{"compound": "calcium metatantalate", "space_group": "Pmma", "method": "HSE06", "calculated bandgap [eV]": 4.30, "measured": "CaTa2O6 (phase not stated): band gap = 4.0 eV"}